DFT results

AlTi (space group P4/mmm), L1₀ structure, [101] tensile loading, all other stress components relaxed / DFT-r2SCAN (remark: run without spin, though a magnetic state lies lower at the highest stress) / minimum Ti–Al distance at maximum stress among atoms that are neighbors in the unstrained crystal: 2.85 Å / longest Ti-Al distance at maximum stress among pairs that are neighbours in the undeformed lattice: 3.23 Å / minimum Ti–Ti distance at maximum stress among atoms that are neighbors in the unstrained crystal: 2.8 Å / maximum Ti-Ti distance at maximum stress among pairs that are neighbors at zero strain: 2.80 Å / minimum Al–Al distance at maximum stress among atoms that are neighbors in the unstrained crystal: 2.8 Å / maximum Al-Al distance at maximum stress among pairs that are neighbors at zero strain: 2.80 Å